Computed values

At the r²SCAN on HSE06 geometries level, In-site Al adjacent to In-site Mo in bixbyite In2O3 (charge +1, spin 1, on the In site with 6 O at a mean 2.18 Å and the In site with 6 O at a mean 2.19 Å, about C1 symmetry, nucleus: O with 1 Mo at 2.01 Å, 1 Al at 2.15 Å and 2 In at 2.25 to 2.28 Å, 2.01 Å from the atom with the most spin) shows a net spin on the atom (in its Voronoi cell) of 0.041 electrons.
According to r²SCAN on HSE06 geometries, Sn-site Mn in tetragonal rutile SnO2 (charge +1, spin 2, about C2v symmetry, nucleus: Mn with 6 O at 1.85 to 2.05 Å, part of the defect and with the most spin) has a net spin on the atom (in its Voronoi cell) of 2.823 electrons.
At the r²SCAN on HSE06 geometries level, substitutional Ga in cubic diamond (C) (charge 0, spin 1/2, about C3v symmetry, nucleus: C with 4 C at 1.49 to 1.56 Å, 1.49 Å from the atom with the most spin, mean of 3 alike) shows a net spin on the atom (in its Voronoi cell) of 0.011 electrons.
At the r²SCAN on HSE06 geometries level, O-site C adjacent to Hf-site W in m-HfO2 (charge -1, spin 1/2, on the O site with 4 Hf at a mean 2.20 Å, about C1 symmetry, nucleus: W with 1 C at 1.85 Å and 6 O at 2.00 to 2.71 Å, part of the defect and with the most spin) shows a net spin on the atom (in its Voronoi cell) of 0.796 electrons.
According to PBEsol on HSE06 geometries, P-site N adjacent to Ga-site Si in GaP (charge 0, spin 1/2, about Cs symmetry, nucleus: P with 4 Ga at 2.36 to 2.38 Å, 6.13 Å from the atom with the most spin, mean of 2 alike) (remark: probably depends on the cell's size) has a net spin on the atom (in its Voronoi cell) of 0.014 electrons.
According to r²SCAN on HSE06 geometries, C-site B adjacent to Si-site Ga in 4H-SiC (P6_3mc) (4H polytype, charge -1, spin 1/2, on the hexagonal site of Si and the quasi-cubic site of C, about Cs symmetry, nucleus: C with 3 Si at 1.85 Å and 1 Ga at 1.98 Å, 3.31 Å from the atom with the most spin) has a net spin on the atom (in its Voronoi cell) of 0.036 electrons.
At the HSE06 hybrid DFT level, Si-site Al adjacent to O-site F in ZrSiO4 (I4_1/amd) (charge -1, spin 1/2, about Cs symmetry, nucleus: F with 1 Al at 1.74 Å and 2 Zr at 2.25 to 2.36 Å, part of the defect, 2.25 Å from the atom with the most spin) shows a net spin on the atom (in its Voronoi cell) of 0.040 electrons and a net p spin on the atom (in its PAW sphere) of 0.005 electrons.
According to PBEsol on HSE06 geometries, Hf-site Sc adjacent to an interstitial H atom in ordered Hf0.5Zr0.5O2 (Pc) (polar orthorhombic phase, Hf and Zr in alternate (001) planes, charge +1, spin 1/2, about C1 symmetry, nucleus: Hf with 7 O at 2.02 to 2.26 Å, 2.26 Å from the atom with the most spin) has a net spin on the atom (in its Voronoi cell) of -0.009 electrons.
According to r²SCAN on HSE06 geometries, W on Zr's site in monoclinic ZrO2 (P21/c) (charge 0, spin 1, about C1 symmetry, nucleus: W with 7 O at 2.02 to 2.20 Å, part of the defect and with the most spin) has a net spin on the atom (in its Voronoi cell) of 1.455 electrons.
At the HSE06 hybrid DFT level, Si-site Ni in zinc-blende Si0.5Ge0.5 (an ordered alloy, charge -1, spin 1/2, about Cs symmetry, nucleus: Si with 4 Ge at 2.40 to 2.42 Å, 3.74 Å from the atom with the most spin, mean of 2 alike) (remark: not the lowest state that a search found; not HSE06's ground state) shows a net spin on the atom (in its Voronoi cell) of 0.013 electrons, a net s spin on the atom (in its PAW sphere) of 0.002 electrons and a net p spin on the atom (in its PAW sphere) of 0.004 electrons.
At the PBEsol on HSE06 geometries level, substitutional W in Ge (at the measured lattice, charge -1, spin 1/2, about D2d symmetry, nucleus: Ge with 4 Ge at 2.45 Å, 8.01 Å from the atom with the most spin, mean of 4 alike) shows a net spin on the atom (in its Voronoi cell) of 0.003 electrons.
At the PBEsol on HSE06 geometries level, substitutional Se adjacent to an interstitial Cl atom in Si (charge 0, spin 1/2, about Cs symmetry, nucleus: Si with 4 Si at 2.35 to 2.36 Å, 4.65 Å from the atom with the most spin, mean of 2 alike) (remark: probably depends on the cell's size; sensitive to the k-mesh) shows a net spin on the atom (in its Voronoi cell) of 0.004 electrons.
According to r²SCAN on HSE06 geometries, Cu on La's site in hexagonal La2O3 (P-3m1) (charge +2, spin 1, about C1 symmetry, nucleus: Cu with 4 O at 1.84 to 1.88 Å and 2 La at 3.21 to 3.22 Å, part of the defect, 3.66 Å from the atom with the most spin) (remark: a lower, rearranged state exists) has a net spin on the atom (in its Voronoi cell) of 0.003 electrons.
At the HSE06 hybrid DFT level, O-site F adjacent to an interstitial H atom in hafnon (HfSiO4) (charge -1, spin 1/2, about C1 symmetry, nucleus: Hf with 7 O at 2.16 to 2.34 Å and 1 F at 2.26 Å, with the most spin) (remark: this charge is never the stable one) shows a net spin on the atom (in its Voronoi cell) of 0.599 electrons, a net s spin on the atom (in its PAW sphere) of 0.004 electrons, a net p spin on the atom (in its PAW sphere) of 0.004 electrons and a net d spin on the atom (in its PAW sphere) of 0.573 electrons.
At the HSE06 hybrid DFT level, Ga-site Pd in beta-Ga2O3 (charge -1, spin 1, on the Ga site with 6 O at a mean 2.00 Å, about Cs symmetry, nucleus: Ga with 4 O at 1.84 Å, 3.29 Å from the atom with the most spin) shows a net spin on the atom (in its Voronoi cell) of 0.000 electrons and a net d spin on the atom (in its PAW sphere) of 0.001 electrons.
According to DD-PBE0 on HSE06 geometries, Al-site La adjacent to Al-site Zr in α-Al2O3 (R-3c) (charge 0, spin 1/2, about C3 symmetry, nucleus: Zr with 6 O at 2.08 to 2.13 Å, part of the defect and with the most spin) has a net spin on the atom (in its Voronoi cell) of 0.629 electrons.
At the r²SCAN on HSE06 geometries level, Al-site Sc adjacent to an Al vacancy in AlN (charge 0, spin 3/2, about Cs symmetry, nucleus: Sc with 4 N at 2.00 to 2.11 Å, part of the defect, 4.44 Å from the atom with the most spin) shows a net spin on the atom (in its Voronoi cell) of -0.004 electrons.
At the HSE06 hybrid DFT level, Si-site Mg adjacent to an interstitial Cu atom in low quartz (SiO2) (charge +2, spin 3/2, about C1 symmetry, nucleus: Mg with 4 O at 1.91 to 1.95 Å, part of the defect, 1.95 Å from the atom with the most spin) shows a net spin on the atom (in its Voronoi cell) of -0.001 electrons, a net s spin on the atom (in its PAW sphere) of -0.004 electrons and a net p spin on the atom (in its PAW sphere) of -0.003 electrons.
According to HSE06 hybrid DFT, F on N's site next to P on N's site in wurtzite GaN (P63mc) (charge +1, spin 1/2, about C1 symmetry, nucleus: P with 4 Ga at 2.22 to 2.25 Å, part of the defect, 2.23 Å from the atom with the most spin) (remark: this charge is never the stable one) has a net spin on the atom (in its Voronoi cell) of 0.025 electrons, a net s spin on the atom (in its PAW sphere) of 0.002 electrons, a net p spin on the atom (in its PAW sphere) of 0.012 electrons and a net d spin on the atom (in its PAW sphere) of 0.002 electrons.
According to r²SCAN on HSE06 geometries, N-site C adjacent to a Si-on-N antisite defect in beta-Si3N4 (charge -1, spin 1/2, on the N site with 3 Si at a mean 1.73 Å and the N site with 3 Si at a mean 1.73 Å, about C1 symmetry, nucleus: Si with 3 N at 1.74 to 1.79 Å and 1 C at 1.86 Å, 2.79 Å from the atom with the most spin) (remark: this charge is never the stable one) has a net spin on the atom (in its Voronoi cell) of 0.072 electrons.
According to r²SCAN on HSE06 geometries, O on As's site next to Si on Ga's site in zinc-blende GaAs (F-43m) (charge +1, spin 1/2, about C1 symmetry, nucleus: Ga with 4 As at 2.45 to 2.47 Å, 4.09 Å from the atom with the most spin) (remark: this charge is never the stable one) has a net spin on the atom (in its Voronoi cell) of 0.021 electrons.